Calculations on Ru<sub>2</sub>NiAl<sub>3</sub> (P4/mmm, #123) with GGA-PBEsol yield a minimum optical phonon frequency ω<sub>min</sub> at the Γ point (imaginary modes negative) of 126.0 1/cm.
With GGA-PBEsol, we obtain for BaSrCa2O4 (Cmmm) a bulk modulus B of 96 GPa.
With HSE06 hybrid DFT, we obtain for YCdGa (P6<sub>3</sub>mc, #186) (P = 4 GPa) a computed energy gap of 0.00 eV.
Calculations on NiAuAg<sub>2</sub> (R3m, #160) with EAM (force field) yield a minimum optical phonon frequency ω<sub>min</sub> at the Γ point (imaginary modes negative) of 47.71 1/cm.
With GGA-PBEsol, we obtain for Fe3PdP (Pm-3m) a density of states N(E) averaged over approximately E<sub>F</sub> ± 0.2 eV of 1.141 states/eV per atom, a spin polarisation near the Fermi level of -67.46 %, a C<sub>11</sub> of 291.8 GPa, a C<sub>12</sub> of 60.21 GPa, a C<sub>44</sub> of -1.90 GPa and a largest local spin magnetic moment μ<sub>spin</sub> of 2.260 μ_B.
With rVV10, we obtain for Sn<sub>2</sub>ZrSe<sub>6</sub> (R-3, #148) a mean atomic volume of 27.0 Å³ per atom.
With vdW-DF3-opt2, we obtain for Cs₂MgGeCl₆ (Fm-3m) (cell parameters taken from Cs₂CdGeCl₆) (remark: without LO-TO splitting) a highest-frequency Γ mode without LO–TO splitting of 251 1/cm.
With GGA-PBEsol, we obtain for In<sub>4</sub>AlPSb<sub>4</sub> (R3m, #160) a mean atomic volume of 31.6 Å³ per atom.